r²SCAN+rVV10 gives ZnZr(BO3)2 in R-3 a density of 4.63 g/cm³, an energy above competing phases of 51 meV/atom and a cohesive energy of 6.51 eV/atom. optB86b-vdW gives Tl3HgF3 in Cm a density of 9.17 g/cm³. r²SCAN+rVV10 gives Cs6OSe2 in Fm-3m a density of 4.84 g/cm³, an energy above competing phases of -22 meV/atom and a cohesive energy of 2.73 eV/atom. r²SCAN+rVV10 gives Ba2InTaO6 (barium indium tantalate) in Fm-3m a density of 7.80 g/cm³, an energy above competing phases of -78 meV/atom and a cohesive energy of 6.31 eV/atom. r²SCAN+rVV10 predicts that LiSrAs in P63/mmc has a density of 4.00 g/cm³, an energy above competing phases of -74 meV/atom and a cohesive energy of 3.42 eV/atom. r2SCAN meta-GGA gives BaTh4P5 in R-3m a density of 7.50 g/cm³, an energy above competing phases of 8 meV/atom, a cohesive energy of 5.95 eV/atom and a states at Fermi level of 0.44 per eV per atom. DFT-LDA gives LaTiNbO6 in Pna21 a density of 5.74 g/cm³. DFT (PBEsol) predicts that LiAu3 in I4/mmm has a density of 15.53 g/cm³ and a states at Fermi level of 0.22 per eV per atom.